First-principles data

Formula  Space group  System  Functional  Remark  Result
TaMo2Te5I  Pmmn  orbitals: I Mo Ta Te  r2SCAN+rVV10  -  contribution of molybdenum d orbitals to the bottom of the conduction band of an isolated single layer 71 %; Ta s-orbital character of the CBM in the freestanding monolayer 2 %; contribution of tantalum d orbitals to the bottom of the conduction band of an isolated single layer 8 %; Te s-orbital character of the CBM in the freestanding monolayer 0.00 %; proportion of tellurium p states at the bottom of the conduction band of a free-standing single layer 13 %
Ba2NiNbO6  P63mc  -  r2SCAN+U  -  rigidity modulus 79 GPa; Young modulus 200 GPa
NdYGe2  Pmn21  -  r2SCAN  4f moments left out  magnetization M 0.00 Bohr magnetons per atom
IrPt2Al2  I4/mmm  -  r2SCAN  -  calculated bandgap energy 0.00 eV